DFT results

LDA gives the indium gallium aluminum oxide In2GaAlO6 in P-6m2, hexagonal (remark: without LO-TO splitting) a highest optical phonon frequency at Γ of 737 cm-1.
PBEsol gives MnZnS2 in Cm (+0.75% biaxial strain in the (010) plane) a longest Mn–X distance (X = first-shell neighbor) of 2.379 Å and a strain perpendicular to the (010) plane of -0.669 %.